Crystal & Method & Result \\
\hline
oxygen on a +2% strained palladium (111) surface with a layer of molybdenum just beneath the top atomic layer & PET-MAD (a learned potential) & O chemisorption energy at 1/4 ML -1.54 eV; ΔE_ads(O, 1/4 → 1/2 ML) -0.952 eV; adsorption energy of oxygen on increasing the coverage from 1/2 to 1 ML 0.176 eV; wavenumber of the perpendicular mode of adsorbed O at 1/4 ML 390 1/cm \\
O hopping along O-Si⁴⁺-O in amorphous SiO2, model E (around 1: Si-O-Si 112° and 160°) & HSE06 (VASP, on a learned potential's structure) & formation energy with respect to the atom in crystalline silicon 4.87 eV; activation energy for migration 2.53 eV \\